{"compound": "tetragonal MnAg3S4", "space_group": "I-42m", "method": "HSE12s", "calculated band gap [eV]": 0.00}
{"compound": "orthorhombic Ca2LaIr", "space_group": "Pnma", "method": "GGA-PBEsol", "calculated band gap [eV]": 0.00}
{"compound": "monoclinic In5GaP6", "space_group": "Cm", "system": "neutral P monovacancy (site 4 of 6), 36-site supercell", "method": "HSE06", "calculated widest gap near the Fermi level [eV]": 1.107, "calculated gap between filled and empty levels [eV]": 0.000}
{"compound": "Ni3Pd3AgBi", "space_group": "Amm2", "method": "GGA-PBEsol", "density of states within about 0.4 eV of the Fermi level [states/eV per atom]": 1.140, "spin polarisation near the Fermi level [%]": -22.25, "shear modulus (Hill average) [GPa]": 45.36, "Young's modulus (Hill average) [GPa]": 124.8, "highest zone-centre vibration of the computed cell [cm⁻¹]": 229.4, "largest spin moment on one atom [μB]": 0.265}
{"compound": "rhombohedral Ag3Cu4", "space_group": "R3", "system": "neutral Cu monovacancy (site 2 of 2), 28-site supercell", "method": "r²SCAN", "mean outward shift of the defect site's first shell of neighbours [Å]": -0.005, "largest shift of a host atom [Å]": 0.158}
{"compound": "orthorhombic Na3Sr2CaSb2Bi", "space_group": "Amm2", "method": "r²SCAN", "calculated smallest direct gap [eV]": 1.198}
{"compound": "tetragonal PuSbTe", "space_group": "P4/nmm", "system": "(100) surface plane, film thickness 4.3 Å", "method": "r²SCAN", "ionization energy [eV]": 5.09}
{"compound": "Ag3Al", "system": "(11-20) slab, thickness ≈ 9 Å", "method": "r²SCAN", "remark": "doubtful", "work function [eV]": 4.26}